First-principles data

PBE+D3(BJ) predicts that Bi substituting for Te (4-fold site) in NaAlTe2 (Amm2) (1 in 18) has a ΔE_sub of 1.22 eV.
PBEsol+D3(BJ) gives In substituting for Au in SrAuSi3 (I4mm) (1 in 5) (remark: doubtful: it includes the strain energy of another functional's geometry) a ΔE_sub of 1.65 eV.
LAK predicts that Ge substituting for Al (site 1 of 2) in ScAlN2 (Cm) (1 in 9) (remark: doubtful: it includes the strain energy of another functional's geometry) has a ΔE_sub of 3.94 eV.
DFT (LDA) predicts that substitutional As on the S site (next to 2 Cd and 2 Zn) in Cd1 S3 Zn2 (No. 119) (sublattice concentration 1/15) (remark: doubtful: it includes the strain energy of another functional's geometry) has a ΔE_sub of 2.70 eV.
LAK gives substitutional Sn on the In site in Ag1 Au3 In1 (No. 156) (sublattice concentration 1/6) (remark: doubtful: it includes the strain energy of another functional's geometry) a ΔE_sub of 0.54 eV.
DFT-PBEsol gives V substituting for W (site 2 of 4) in W4Ge3Si5 (Cm) (1 in 12) a ΔE_sub of -0.63 eV.
DFT-PBE gives substitutional Ti on the Hf site in Hf1 Ir3 (No. 221) (sublattice concentration 1/8) a ΔE_sub of 0.42 eV.
PET-OMat-S (machine-learned potential) gives substitutional Sb on the Ge site (site 1 of 2) in Ge2 Hf1 O8 Zr1 (No. 82) (sublattice concentration 1/4) a ΔE_sub of 2.42 eV.
DFT (LDA) predicts that substitutional P on the S site in In4 S1 Se2 Te1 (No. 156) (sublattice concentration 1/4) (remark: doubtful: it includes the strain energy of another functional's geometry) has a ΔE_sub of 1.63 eV.
DFT (LDA) predicts that substitutional Hg on the Ga site in ordered In0.75Ga0.25As (No. 160) (sublattice concentration 1/4) (remark: doubtful: it includes the strain energy of another functional's geometry) has a ΔE_sub of 1.15 eV.
PBE+D3 gives substitutional Pb on the Ga site in ordered Ga0.5Al0.5 (No. 166) (sublattice concentration 1/25) (remark: doubtful: it includes the strain energy of another functional's geometry) a ΔE_sub of 0.99 eV.
SevenNet-l3i5+D3(BJ) (machine-learned potential) predicts that substitutional Cl on the O site (next to 2 Ti) in O6 Pb2 Ti1 Zr1 (No. 25) (sublattice concentration 1/24) has a ΔE_sub of 1.84 eV.
DFT-PBEsol predicts that substitutional Au on the Pt site in Al2 Cu1 Pt1 (No. 99) (sublattice concentration 1/8) has a ΔE_sub of 0.96 eV.
LAK gives Sb substituting for Ge (next to 2 Ge and 2 Si) in Ge5Si (Cm) (under +1% of biaxial strain in the (001) plane, 1 in 25) (remark: doubtful: it includes the strain energy of another functional's geometry) a ΔE_sub of 1.26 eV.
rev-vdW-DF2 gives substitutional Mo on the W site (site 1 of 4) in ordered WSe0.25Te1.75 (No. 6) (sublattice concentration 1/8) a ΔE_sub of -0.57 eV.
r2SCAN+D3(BJ) gives substitutional N on the S site (next to 3 In) in Ga1 In1 S1 Se1 (No. 160) (sublattice concentration 1/8) a ΔE_sub of 2.85 eV.
DFT (LDA) gives substitutional Br on the Cl site in Cl1 P1 Si1 (No. 1) (sublattice concentration 1/10) a ΔE_sub of 0.34 eV.
optB88-vdW predicts that O substituting for N (site 1 of 2) in BN (P-6m2) (1 in 24) (remark: doubtful: it includes the strain energy of another functional's geometry) has a ΔE_sub of 1.32 eV.
DFT-PBE predicts that substitutional Sn on the Si site (site 2 of 3) in ordered Ge1.5Si1.5N4 (No. 6) (sublattice concentration 1/6) (remark: doubtful: it includes the strain energy of another functional's geometry) has a ΔE_sub of 4.10 eV.
PET-OMAD-S (machine-learned potential) predicts that substitutional Hf on the Ta site in Al9 Nb1 Ta2 (No. 69) (sublattice concentration 1/6) has a ΔE_sub of -0.22 eV.
SevenNet-0 (machine-learned potential) gives substitutional Pb on the In site in Al1 Cd1 In1 O4 (No. 160) ((0001) biaxial strain ε∥ = +1.5% (ordered-cell indexing), 1 of 4 sublattice sites) a ΔE_sub of 2.19 eV.
DFT-PBE gives substitutional Al on the Cd site in Cd1 Li2 Pb1 (No. 225) (sublattice concentration 1/8) a ΔE_sub of 0.44 eV.
WC gives S substituting for Br (site 1 of 2) in Li2BrCl (Imma) (1 in 8) (remark: doubtful: it includes the strain energy of another functional's geometry) a ΔE_sub of 2.77 eV.
DFT-PBEsol predicts that substitutional Mg on the Al site (6-fold site) in Al4 Ge1 O8 (No. 12) (sublattice concentration 1/8) has a ΔE_sub of 3.25 eV.